Simulation summary

With HISS + transition-state theory with r2SCAN prefactors, we obtain for H interstitial in amorphous In-Ga-Zn-O (In:Ga:Zn = 3:1:2) (averaged over samples) (remark: a learned potential made the glass; the activation energy is too high, to judge by measurements) a log10 of the defect's diffusivity in cm²/s (charge +1, at 100 °C) of -18.4, a log10 of the defect's diffusivity in cm²/s (charge +1, at 200 °C) of -14.8, a log10 of the defect's diffusivity in cm²/s (charge +1, at 300 °C) of -12.5 and a log10 of the defect's diffusivity in cm²/s (charge +1, at 400 °C) of -10.8.

Calculations on a single Ni adatom on free-standing monolayer h-BN with one B monovacancy under 6% biaxial tensile strain (adatom binding site, substrate supercell of 71 atoms) with r2SCAN+rVV10 yield a highest filled level relative to the vacuum (on the atom's side) of -6.04 eV and a lowest empty level relative to the vacuum (on the atom's side) of -5.26 eV.